Computed values

amorphous SiCN:H (20 at.% Si, 28 at.% C, 15 at.% N and 37 at.% H, mass density 2.577 g cm⁻³) by r2SCAN+rVV10 (remark: a learned potential made the glass) -> elastic modulus 213 GPa, CN_avg 3.72, average bond length 1.732 Å, ΔE_form -0.239 eV/atom, hydrostatic pressure P 12 GPa
amorphous Hf48Nb22La20Ba10 oxide by r2SCAN with HSE06's shift (remark: a learned potential made the glass) -> calculated band gap energy by the Tauc method 4.81 eV, index of refraction at 633 nm 2.048
amorphous Zr₁₈.₇Nb₁₂.₅O₆₈.₈ by r2SCAN with HSE06's shift (remark: a learned potential made the glass) -> calculated band gap energy by the Tauc method 4.43 eV, index of refraction at 633 nm 2.211
amorphous Si₁₉.₇La₁₄.₆Sr₂.₂O₆₃.₅ by DFT-r2SCAN (remark: a learned potential made the glass) -> zero-frequency dielectric constant 12.3
amorphous Mg55Al35Ti10 oxide by DFT-r2SCAN (remark: a learned potential made the glass) -> energy of formation per atom -2.969 eV/atom
amorphous Sb30Ge8Se62 by r2SCAN with HSE06's shift (remark: a learned potential made the glass; this method failed a lab check: Tauc gap, between like materials) -> calculated band gap energy by the Tauc method 1.60 eV
amorphous Si₁₇.₇Al₁₄.₈La₄O₆₃.₅ by a learned potential -> density 2.950 g/cc, atomic density 71.93 atoms/nm³, average coordination number of the cations 4.43
amorphous Si₂₀.₁B₁₇.₁O₅₆.₅N₆.₃ by r2SCAN+rVV10 (remark: a learned potential made the glass) -> density 2.052 g/cc, elastic modulus 46.5 GPa, average coordination number of the cations 3.50, average bond length 1.535 Å, ΔE_form -2.54 eV/atom